Compound, Space group, System, Method, Remark, Result, experiment
KVI3, No. 194, -, HSE06, not the ground state, atomic volume 39.2 Å³ per atom, -
YSc2AlInN5, No. 8, -, r²SCAN, -, enthalpy of formation -1.41 eV per atom, -
ZnFeSb, No. 129, fixed CuFeSb cell, r²SCAN, without LO-TO splitting, highest-frequency Γ mode without LO–TO splitting 244 cm^-1, -
In2SnTe, No. 122, -, PET-OMAD-S (machine-learned potential), -, bulk modulus K 35 GPa, -
stannite Cu2MnSnSe4, I-42m, -1% biaxial strain in the (001) plane, PBEsol, without LO-TO splitting, highest-frequency Γ mode without LO–TO splitting 242 cm^-1, -
Zr2AgAuZn2, No. 38, -, r²SCAN, -, ρ_calc 9.670 g/cc; average nearest-neighbour interatomic distance 2.727 angstrom; mean nearest-neighbour (NN) distance of silver for a coordination number of 11 2.903 angstrom; mean nearest-neighbour (NN) distance of gold for a coordination number of 11 2.895 angstrom, -
Sc2Rh2Zn, No. 71, -, r²SCAN, -, enthalpy of formation -0.83 eV per atom, -
B19 TiPt, Pmma, +2% biaxial strain in the (001) plane, SCAN+rVV10, -, density of states N(E) averaged over approximately EF ± 0.2 eV 0.827 states/eV per atom; average Fermi velocity 3.549 10⁵ m/s; energy relative to the unstrained structure 15.55 meV per atom; avg. in-plane stress (+ = tension) 7.847 GPa, -
CdMg7S5Se3, No. 156, -, PET-OMat-S (machine-learned potential), -, G_VRH 16.74 GPa; Young's modulus E in the Hill approximation 45.18 GPa; C11 74.18 GPa; C12 41.86 GPa; C13 34.20 GPa; C33 81.74 GPa, -
SrYZn2Ga2, No. 164, -, PET-OMat-S (machine-learned potential), -, softest optical mode frequency at q = 0 (negative if unstable) 75.33 cm^-1, -
rhombohedral BiAlO3, No. 161, sheared by +4.5% between the [1-100] and [11-20] axes, DD-RSH-CAM, -, calculated Eg (direct) 4.465 eV, -
Mg2Cd3S4Se, No. 44, +1.5% (001) biaxial strain, PBEsol, without LO-TO splitting, highest-frequency Γ mode without LO–TO splitting 353 cm^-1, -
Mo5Sn, No. 65, -, HISS, -, calculated band gap 0.00 eV, -
SnTiSe2Te2, No. 156, -, HSE06+D3(BJ), -, C33 51.89 GPa; C44 13.51 GPa; Poisson's ratio (Voigt–Reuss–Hill average) 0.283, -
Ga3AlAs2Sb2, No. 25, -, PBEsol, -, G_VRH 33.50 GPa; Young's modulus E in the Hill approximation 84.50 GPa; Poisson's ratio (Voigt–Reuss–Hill average) 0.261; Vickers hardness (empirical model) 5.058 GPa; polycrystalline P-wave velocity 4.508 km/s; polycrystalline transverse sound velocity 2.563 km/s, -
Sr2SSe, No. 166, -, LDA, -, energy relative to the P4/mmm phase -9.27 meV per atom, -
SrZnC2O6, No. 148, +1.5% (10-10) biaxial strain, r2SCAN+D3(BJ), -, energy relative to the unstrained structure 2.019 meV per atom; avg. in-plane stress (+ = tension) 1.869 GPa, -
NbS2, No. 136, pressurized to 2.5 GPa, PBEsol, -, a-axis lattice constant 5.967 angstrom; unit-cell edge length c 3.267 angstrom; ρ_calc 4.483 g/cc; average nearest-neighbour interatomic distance 2.400 angstrom; mean bond length between the S site and its 3 nearest neighbours 2.420 angstrom, NbS2 (phase not stated) at ambient pressure: density = 4.4 g/cm³
Co4AsP3SeS3, No. 146, -, PBE0-1/3, -, atomic volume 13.7 Å³ per atom, -
Mg3NBi, Pm-3m, at 10 GPa, PET-OMat-S+D3(BJ) (machine-learned potential), -, atomic volume 15.1 Å³ per atom, -
NaCuHgSnSe4, No. 82, -2.4% (110) biaxial strain, r²SCAN, -, unit-cell edge length c 12.42 angstrom; ρ_calc 5.604 g/cc; average nearest-neighbour interatomic distance 2.504 angstrom; distance from mercury to the closest atom in its first coordination shell 2.668 angstrom; maximum first-shell bond length around mercury 2.671 angstrom; out-of-plane strain normal to (110) 2.389 %, -
Ca4SnP, No. 123, -, HSE12+SOC, -, density of states N(E) averaged over approximately EF ± 0.2 eV 0.320 states/eV per atom, -
monoclinic BaBiO3, C2/m, -, HSE06, -, calculated Eg (direct) 2.025 eV, -
ZrNiSi, No. 139, -, r²SCAN, -, ρ × λ parallel to the c axis 8.686 10⁻¹⁶ Ω m², -